Q: What does optB88-vdW//rev-vdW-DF2 give for HCOOH adsorbed on Ru(0001) precovered with 1.9 (EtCp) per nm² (1.59 nm² cell) (remark: the same calculation in rev-vdW-DF2 missed its lab check on clean surfaces; the clean surface's cell may differ in width)?
A: The adsorption energy difference from the bare surface (positive if weaker) is 0.02 eV.

Q: What does rev-vdW-DF2 give for Zr(NMe2)4 adsorbed on bare TiN(100) (molecular adsorbate, areal density 0.86 nm⁻²)?
A: The closest bonding distance of adsorbate Zr to surface N is 2.35 Å.

Q: What does harmonic transition-state theory on optB88-vdW//rev-vdW-DF2 give for the loss of one H atom from adsorbed CH3CH2CH2CH3 to the Al/Ir-terminated IrAl(110) surface, leaving CH3CH2CH2CH2* and H* (remark: the same calculation in rev-vdW-DF2 missed its lab check on barriers)?
A: The log10 k_f(200 °C) in s⁻¹ is 4.9, the log10 k_f(300 °C) in s⁻¹ is 6.1, the log10 k_f(400 °C) in s⁻¹ is 7.0, the log10 of the reverse reaction rate per site in s⁻¹ at unit coverages and 300 °C is 5.8 and the log10 γ at 300 °C, γ = reaction probability per gas-surface collision is -5.3.

Q: What does PBEsol at r²SCAN's lattice give for interstitial H in rutile SnO2 [P42/mnm] (charge +1, Cs symmetry, local vibrational mode: the 2nd highest of 3, a bend or wag of H across its bond to O)?
A: The harm. freq. is 1166 cm⁻¹.

Q: What does harmonic transition-state theory on optB88-vdW//rev-vdW-DF2 give for the reaction Al(N(CH3)2)2(EtCp)* → Al(N(CH3)2)(EtCp)* + N(CH3)2* on Al-terminated RuAl(100) (remark: the same calculation in rev-vdW-DF2 missed its lab check on barriers)?
A: The log10 k_f(200 °C) in s⁻¹ is 4.5, the log10 k_f(300 °C) in s⁻¹ is 6.1, the log10 k_f(400 °C) in s⁻¹ is 7.2, the log10 of the reverse reaction rate per site in s⁻¹ at unit coverages and 300 °C is 9.9 and the log10 γ at 300 °C, γ = reaction probability per gas-surface collision is 0.0.

Task: estimate the HSE06 hybrid DFT result for an O vacancy near the interface of amorphous HfO2 on amorphous InGaZn4O7 (0.1 Å into the amorphous InGaZn4O7 from interface 2) (remark: one site in one model; shallow levels aren't counted; a lower structure may be missing).
Answer: equilibrium charge state over the entire bandgap of amorphous InGaZn4O7 2 e

Q: What does CCSD(T)//ωB97X-D3(BJ) give for the gas-phase dissociation Si(NCO)2 → Si(NCO) + NCO (remark: not checked against measurements)?
A: The 0 K bond dissociation energy is 4.75 eV.

Task: estimate the ωB97M-V/SMD//B3LYP-D4 with 12 explicit outer waters and a learned potential's vibrations result for the aqueous conversion of [Bi(NH3)(OH)(H2O)4]²⁺ (octahedral, singlet) to [Bi(NH3)(OH)(H2O)4]²⁺ (pentagonal pyramidal, singlet) (remark: not checked against measurements; unsure by about 10 kJ/mol).
Answer: standard Gibbs energy change at 25 °C 26.0 kJ mol⁻¹

Task: estimate the PBEsol + transition-state theory with r²SCAN vibrations result for the Zr adatom on Al-terminated D023 Al3Zr(112) (bulk-truncated surface, most stable termination) (remark: the same calculation in r2SCAN missed its lab check on pure metals' adatoms; a lower path may exist; uses lower magnetic states in which it wasn't relaxed).
Answer: log10 of the defect diffusion coefficient in cm²/s at 300 °C perpendicular to [-110] -16.7, lg(δD) for surface mass transport, δD in cm³/s, T = 100 °C, across [-110], stoichiometric crystal -58.5, lg(δD) for surface mass transport, δD in cm³/s, T = 300 °C, across [-110], stoichiometric crystal -40.9 and lg(δD) for surface mass transport, δD in cm³/s, T = 400 °C, across [-110], stoichiometric crystal -36.1

Q: What does PBE0-D3(BJ)/SMD//B3LYP-D4 give for the aqueous reaction H3PO4 + [B(OH)3(OSiH3)]⁻ → [P(O)(OH)2(OB(OH)3)]⁻ + SiH3(OH) (solutes in molecular (undissociated) form, 1 M in pure water, implicit solvation only) (remark: checked against only a few measurements)?
A: The ΔG at 25 °C is -45.6 kJ mol⁻¹.

Q: What does ωB97M-V//ωB97X-D3(BJ) give for the gas-phase dissociative ionization e⁻ + 2-C4F8 → CF3CFCFCF2⁺ + F + 2 e⁻ (parent molecule: (E)-octafluoro-2-butene)?
A: The thermochemical reaction threshold ΔE(0 K) is 13.21 eV.

Q: What does r2SCAN meta-GGA give for the Σ99 (557)[1-10] symmetric tilt grain boundary in diamond-cubic Si (remark: not checked against measurements)?
A: The W_sep (perfect crystal, cleaved on the boundary planes) is 3.06 J/m².

Task: estimate the DD-RSH-CAM result for the H_O defect in α-quartz silica (remark: the host's gap may be too wide; this method missed its lab check).
Answer: (+1/0) defect level above the top of the valence band 7.07 eV, (+1/0) defect level below the bottom of the conduction band 3.85 eV, (0/−1) defect level above the top of the valence band 7.54 eV and (0/−1) defect level below the bottom of the conduction band 3.38 eV

Q: What does HSE06 hybrid DFT give for an O vacancy holding one H (charge 0; as H on metal; the missing O was bonded to 1 Ga and 3 Zn; nearest metals Ga at 1.7 Å, Zn at 2.0 Å, Zn at 2.0 Å, Zn at 2.2 Å and Zn at 3.1 Å) in amorphous Ga-Zn-O with Ga:Zn = 1:5 (remark: not checked against measurements; a learned potential made the glass)?
A: The energy relative to the average of the states with one more and one fewer electron (positive means this form is never stable) is 0.79 eV.

Task: estimate the optB86b-vdW on r²SCAN geometries result for the Na_i defect in orthorhombic NiSi (nickel monosilicide) [Pnma] (remark: not checked against measurements; it pushes an atom of Ni off its site).
Answer: dissolution energy of Na, referenced to bulk Na 3.88 eV

Q: What does harmonic transition-state theory on r²SCAN+rVV10//rev-vdW-DF2 give for the reaction Al(CH3CH(CH2)CH3)3Cl* + Ti(N(CH3)2)2Cl* → Ti(CH3CH(CH2)CH3)(N(CH3)2)2Cl* + Al(CH3CH(CH2)CH3)2Cl* on Al-terminated γ-TiAl(110) (remark: the same calculation in rev-vdW-DF2 missed its lab check on barriers; the energy of spin polarization is rev-vdW-DF2's; the slab's lower magnetic state isn't used)?
A: The log10 of the reverse reaction rate per site in s⁻¹ at unit coverages and 300 °C is -2.4.

Q: What does rev-vdW-DF2 give for Ti(N(CH3)2)2 adsorbed on Si/Ti-terminated C54-TiSi2(131) (axes a < b < c)?
A: The shortest interfacial Ti–Si bond, adsorbate Ti to surface Si is 2.50 Å, the minimum Ti(ads)-Ti(surf) bond distance is 2.90 Å, the shortest interfacial N–Ti bond, adsorbate N to surface Ti is 2.15 Å, the maximum Ti–N bond distance in the adsorbate is 2.08 Å, the maximum C–N bond distance in the adsorbate is 1.47 Å and the r(Ti–C) within the adsorbate is 2.50 Å.

Task: estimate the transition-state theory on HSE06-D3(BJ)//r²SCAN+rVV10 result for the reaction O-[C4H12NSi]* + HfCpCl3 → O-Hf(C5H5)Cl2* + [C4H12NSi]Cl (HfCpCl3 = trichloro(cyclopentadienyl)hafnium) at a full inhibitor layer of bis(dimethylamino)dimethylsilane (bound by SiMe2(NMe2)2 + H* → SiC4H12N* + C2H7N; 1.7 per nm²), less one molecule per cell, on amorphous HfO2 with 6.7 OH per nm² (1.19 nm² cell, gas at 10 Pa) (remark: not checked against measurements; one patch of a glass that a learned potential made; with estimated vibrations).
Answer: log k (base 10, k in s⁻¹) for the surface reaction from the adsorbed state at 250 °C -12.6

Q: What does r2SCAN meta-GGA give for the Pt_Ge defect in diamond-cubic germanium [Fd-3m] (M_tot = 0 μ_B at q = 0, M_tot = 1 μ_B at q = -1) (remark: the spin is unsure; other motions may carry the capture; the carrier changes its orbital on the way; such barriers missed their lab check, and real ones can be far lower)?
A: The ΔE_b for h⁺ capture (Marcus), initial charge state -1 is 0.57 eV.

Task: estimate the optB88-vdW//rev-vdW-DF2 result for the loss of one O atom from adsorbed CF3C(O)2CC(CF3)O to the Rh(211) surface, leaving CF3C(O)CC(CF3)O* and O* (remark: the same calculation in rev-vdW-DF2 missed its lab check).
Answer: activation energy from the adsorbed reactant 0.40 eV

Task: estimate the RPBE//rev-vdW-DF2 result for the reaction NiCl2* + Al* → AlCl* + NiCl* on Al/Ni-terminated NiAl(110) (remark: this method puts whole depositions too far uphill).
Answer: Δ_rE for separately adsorbed species -1.18 eV

Task: estimate the r2SCAN meta-GGA result for an O atom (bonded to 2 In and 2 Zn at 1.91 to 2.15 Å) in amorphous InGaZnO4 of low density (4.75 g/cm³) (defect-free, quenched sample 1) (remark: such values missed their lab check; a learned potential made the glass).
Answer: ¹⁷O quadrupole coupling constant (C_Q) 1.18 MHz and η_Q 0.67

Q: What does r2SCAN meta-GGA give for S at a Σ3(110) twist GB in bcc Mo (one segregated atom for every 0.84 nm² of boundary) (remark: only its sign was checked against measurements)?
A: The Rice-Wang ΔW_sep per solute, no solute migration to a better surface site after cleavage (< 0 embrittling) is -2.59 eV and the change in the Griffith work of interfacial separation due to the solute (solute left at the site where cleavage finds it) is -0.49 J/m².

Q: What does DD-PBE0 give for single hydrogen atom at an oxygen vacancy site in amorphous In-Ga-Zn oxide, cation ratio In:Ga:Zn = 3:2:1 (mean value over the sites) (remark: a learned potential made the glass; not checked against measurements; leaves out levels buried in the valence band, so may be too shallow; some of its traps are shallow in r2SCAN, and may ionise in a larger cell)?
A: The occupied defect Kohn–Sham eigenvalue relative to the CBM, charge -1 is -1.52 eV.